Calculated properties

[LDA] Ge2O6SnZr (No. 160), (10-10) biaxial strain, ε = +1% (remark: doubtful): hole effective mass (harmonic mean over directions) = 1.945 m_0
[PW91] Mn2NNi2 (No. 65): magnetization M = 1.2 μ_B/atom
[HSE06@PBE] BiGeSbTe4, atomically thin sheet, isotropic in-plane strain of +2% (remark: doubtful: the k-points may have missed a band edge, or a crossing of bands): VBM depth below vacuum = 5.6 eV
[LDA] fluorite IrO2 (remark: doubtful: it includes the strain energy of another functional's geometry): formation energy from the elements = -0.8 eV atom⁻¹ [experiment: IrO2 (P42/mnm): formation enthalpy -250 kJ/mol]
[PBE+D3(BJ)] 1T-Se2Ti (No. 164), (0001) biaxial strain, ε = -1.2%: DOS within ~0.2 eV of EF = 0.324 states/eV per atom, mean magnitude of the group velocity on the Fermi surface = 4.424 10⁵ m/s, energy difference ΔE with respect to the unstrained lattice = 2.830 meV atom⁻¹, mean biaxial stress (tension positive) = -1.646 GPa
[PET-OMat-S (machine-learned potential)] AgMo2Te4 (No. 227): formation energy from the elements = 0.1 eV atom⁻¹
[PBEsol] alpha-quartz BeF2 (No. 152), (0001) biaxial strain, ε = +1.5%: energy difference ΔE with respect to the unstrained lattice = -0.059 meV atom⁻¹, mean biaxial stress (tension positive) = 0.674 GPa
[PBE] Ba3GeS4 (Pm-3m), on the lattice of Ba3SnS4: calculated energy band gap = 1.2 eV
[r2SCAN+D3(BJ)] NbS2Se6W3 (No. 156), (0001) biaxial strain, ε = +1.2%: calculated energy band gap = 0.0 eV
[PBE] Ir3PtSi4 (No. 99): ρ = 12.86 g/cm^3, average nearest-neighbour interatomic distance = 2.430 angstrom, lattice parameter a = 3.313 angstrom, cell length c = 10.40 angstrom, average distance from the Ir site to its 10 nearest neighbors = 2.736 angstrom
[PET-MAD-S 1.6+D3(BJ) (machine-learned potential)] Cl8MgZn3 (No. 71): volume = 21 Å³ per atom
[PBE0] F4FeKNa (No. 107), under an applied pressure of 6 GPa: highest spin moment of any atom = 3.381 μB